Computed values

We ran detailed balance with unit sticking on optB88-vdW//rev-vdW-DF2 on (CH₃)₃CNH₂ on Mo(110) (remark: the same calculation in rev-vdW-DF2 missed its lab check on binding energies) and found that its log10 of the desorption rate constant in s⁻¹ (200 °C) is 2.7, its log10 of the desorption rate constant in s⁻¹ (300 °C) is 5.1 and its log10 of the desorption rate constant in s⁻¹ (400 °C) is 6.8.
When CH₃C(CH₂)OH on Ru(10-15) is calculated with detailed balance with unit sticking on r2SCAN+rVV10//rev-vdW-DF2 (remark: the same calculation in rev-vdW-DF2 missed its lab check on binding energies), the log10 of the desorption rate constant in s⁻¹ (200 °C) is -5.6, the log10 of the desorption rate constant in s⁻¹ (300 °C) is -1.6 and the log10 of the desorption rate constant in s⁻¹ (400 °C) is 1.2.
When SiO adsorbed on Si-terminated hexagonal MoSi2(10-11) is calculated with detailed balance with unit sticking on rev-vdW-DF2 (remark: this method missed its lab check on binding energies), the log10 of the desorption rate constant in s⁻¹ (200 °C) is -11.6, the log10 of the desorption rate constant in s⁻¹ (300 °C) is -6.7 and the log10 of the desorption rate constant in s⁻¹ (400 °C) is -3.3.